DFT results

[r²SCAN] orthorhombic GdMg2Cu (Cmcm): largest atom-resolved magnetic moment = 7.20 μ_B, spontaneous magnetization = 0.00 T, Fermi-level spin polarization magnitude = 0.00 %, E(lowest non-FM order) − E(FM) = -5 meV per magnetic atom
[r²SCAN] rhombohedral AlSiP (R3m): c-axis phonon thermal conductivity κph at T = 300 K (Boltzmann transport equation, r²SCAN meta-GGA) = 68.78 W/m·K
[r²SCAN] LiMg3Pb2 (Ibam), (010) surface: WF = 3.85 eV
[GW (G₀W₀@HSE06)] RuP3 (P-1), start: HSE06: computed band gap = 1.75 eV
[r²SCAN] orthorhombic CaGa2Te4 (Cccm): magnetization M = 0.00 μB per atom
[r²SCAN] monoclinic SrFeTeO6 (C2): heat of formation = -1.80 eV per atom
[PBEsol with the coupling to phonons] hexagonal CaYIn (P6_3/mmc): linear specific heat coefficient = 1.78 mJ/(mol K²)
[r²SCAN] trigonal Co2Ga2Ge (P-3m1): degree of current spin polarization (negative when minority-spin dominated) = 0.00 %, min. plasma freq. over all directions = 3.77 eV, free-carrier plasma frequency along the direction where it is highest = 5.12 eV, resistivity–mean free path product = 10.1 10⁻¹⁶ Ω m², resistivity–mean free path product along the most favorable axis = 8.6 10⁻¹⁶ Ω m², highest ρλ among the transport axes = 15.7 10⁻¹⁶ Ω m²
[r²SCAN] hexagonal YAuSi (P6_3/mmc): mass per unit volume = 8.40 g/cm³, E_compound − E_competing phases = -29 meV/atom, E_coh = 4.99 eV per atom, DOS(EF) = 0.44 per eV per atom
[LDA] orthorhombic TaNiAs (Pnma): volume per atom = 13.5 Å³ per atom
[harmonic phonons in HSE06 (as a correction to r2SCAN's, with PBEsol+U's Born charges)] trigonal SrRu2O6 (P-31m): rms vibrational amplitude of oxygen along a single axis at 298 K with the HSE06 hybrid functional = 0.088 Å, O-projected mean phonon frequency ⟨ω⟩ from HSE06 = 446 1/cm
[HSE06] LuMoO4 (C2/c) (remark: without scattering by spins): 300 K lattice thermal conductivity (LTC) along a from the Peierls–Boltzmann equation using HSE06 = 5.53 W/m·K, κph,b (300 K, HSE06 BTE) = 4.42 W/m·K, lattice thermal cond. κ_latt ∥ c (T = 300 K, HSE06, Boltzmann eq.) = 5.69 W/m·K, average isotopically pure lattice thermal conductivity at 300 K (BTE, HSE06) = 5.26 W/m·K, highest principal lattice thermal conductivity at 300 K from the Peierls–Boltzmann equation with the HSE06 hybrid functional = 5.77 W/m·K
[HSE06] orthorhombic ordered Ba0.5Ca0.5TiO3 (Amm2): computed Eg (direct) = 4.15 eV, mass per unit volume = 5.03 g/cm³, E_compound − E_competing phases = 29 meV/atom
[r2SCAN+U] monoclinic Ca2NiWO6 (P2_1/c): magnetization M = 0.00 μB per atom
[r2SCAN+rVV10] rhombohedral CaHfN2 (R-3m): modulus of rigidity (G) = 144 GPa, Young modulus = 344 GPa
[Boltzmann equation in r2SCAN] Cr4SnS8 (F-43m) (remark: without scattering by spins): anisotropy factor κ_lat(max)/κ_lat(min) at T = 300 K from the BTE with the r2SCAN meta-GGA = 1.00, lattice thermal conductivity along the least conductive direction at 300 K (BTE, r2SCAN) = 14.37 W/m·K, r²SCAN-calculated mean κph at 300 K = 14.37 W/m·K